Computed values

AlCaGaZn$_{2}$ (space group I$\bar{4}$m2)
functional: PBEsol
density of electronic states g(E) within roughly 0.2 eV on either side of the Fermi level: 0.343 states/eV per atom

In$_{2}$IrMg$_{4}$Pd (space group P$\bar{6}$m2), (11$\bar{2}$0) surface, 11.5 Å film
functional: r2SCAN
density of electronic states g(E) within roughly 0.2 eV on either side of the Fermi level: 0.549 states/eV per atom

BC$_{3}$Sc$_{3}$ (space group P4/mmm), (110) surface, 7.0 Å film
functional: PBEsol
density of electronic states g(E) within roughly 0.2 eV on either side of the Fermi level: 0.224 states/eV per atom

SrRhNiSb2 (space group P4/nmm)
functional: HLE17
density of electronic states g(E) within roughly 0.2 eV on either side of the Fermi level: 0.678 states/eV per atom

GaNTi$_{3}$ (space group P4/mbm), (100) surface, 14.1 Å film
functional: r2SCAN+SOC
density of electronic states g(E) within roughly 0.2 eV on either side of the Fermi level: 0.854 states/eV per atom

MgIrZn, (110) film, about 9 Å thick
functional: HSE06
density of electronic states g(E) within roughly 0.2 eV on either side of the Fermi level: 0.423 states/eV per atom

AlCa$_{2}$Zn$_{3}$ (space group Cm), (010) surface, 6.7 Å film
functional: HSE06
density of electronic states g(E) within roughly 0.2 eV on either side of the Fermi level: 0.468 states/eV per atom

AlCuNi$_{2}$ (space group I4/mmm), (100) surface, 9.3 Å film
functional: LDA
density of electronic states g(E) within roughly 0.2 eV on either side of the Fermi level: 0.447 states/eV per atom

AuAl (space group P4/nmm), (101) surface, 8.8 Å film
functional: PBEsol
density of electronic states g(E) within roughly 0.2 eV on either side of the Fermi level: 0.383 states/eV per atom

Ba3Pd4Zn4 (space group I-43m), (001) surface, 7.9 Å film
functional: r2SCAN
density of electronic states g(E) within roughly 0.2 eV on either side of the Fermi level: 0.470 states/eV per atom

beta-Cr2N (space group P-31m), (10-10) surface, 16.3 Å film
functional: PBEsol
density of electronic states g(E) within roughly 0.2 eV on either side of the Fermi level: 0.973 states/eV per atom

Y2ZnIn (space group Fm-3m)
functional: LDA
density of electronic states g(E) within roughly 0.2 eV on either side of the Fermi level: 0.766 states/eV per atom
average band velocity magnitude at E$_{F}$: 3.081 10⁵ m/s

La$_{5}$Sb$_{6}$Y (space group C2/m), (010) surface, 13.6 Å film
functional: r2SCAN+SOC
density of electronic states g(E) within roughly 0.2 eV on either side of the Fermi level: 0.151 states/eV per atom

Fe$_{3}$MnNi$_{3}$Pt (space group Imm2), (100) surface, 8.9 Å film
functional: HSE06
density of electronic states g(E) within roughly 0.2 eV on either side of the Fermi level: 0.279 states/eV per atom
spin polarization near the Fermi level: -14.89 %
largest single-site spin moment (m$_{max}$): 4.389 μ_B

HoCuPb (space group P63mc)
functional: PBEsol
remark: doubtful
density of electronic states g(E) within roughly 0.2 eV on either side of the Fermi level: 1.335 states/eV per atom

GaNbPd (space group I4mm), (110) surface, 12.3 Å film
functional: optB86b-vdW
density of electronic states g(E) within roughly 0.2 eV on either side of the Fermi level: 0.585 states/eV per atom